Computed values

Formula  Space group  Case  Theory  Remark  B 1s core-level binding energy shift from the defect-free crystal [eV]  Initial-state contribution to the B 1s core-level shift relative to the perfect crystal [eV]  Core-hole screening component of the boron 1s XPS chemical shift vs. the defect-free crystal [eV]
BN  F-43m, #216  S(N)-C(N), charge 0, atom: B with 1 C at 1.54 Å, 2 N at 1.55 Å and 1 S at 1.78 Å, 1.5 Å from the defect  r²SCAN ΔSCF  such values missed their lab check, which had only other elements  -1.39  -1.13  -0.26